DFT results

Formula & Space group & Method & Result \\
\hline
intermetallic Y$_6$MgIn$_5$ & Cmmm, no. 65 & r2SCAN & states at the Fermi level 0.47 per eV per atom \\
Y$_3$As$_2$Se & Immm, no. 71 & r2SCAN & absorption of a small sphere in water (400 to 700 nm) 8.3 μm²/μm³; absorption of a small sphere in water (700 to 1350 nm) 18 μm²/μm³ \\
gallium tin selenide (GaSnSe$_2$) & I4/mcm, no. 140 & r2SCAN+rVV10 & field gradient Vzz (Ga) -1.58 ×10²¹ V/m²; field gradient's asymmetry (Ga) 0.00; quadrupole coupling size (Ga) 6.52 MHz; highest NQR line (Ga) 3.26 MHz; field gradient Vzz (Sn) -33.9 ×10²¹ V/m²; field gradient's asymmetry (Sn) 0.00 \\
ordered In$_{0.5}$Ga$_{0.5}$Sn & P4/mmm, no. 123 & r2SCAN & reflectance (450 nm) 86 %; reflectance (550 nm) 86 %; reflectance (633 nm) 86 %; reflectance (650 nm) 86 % \\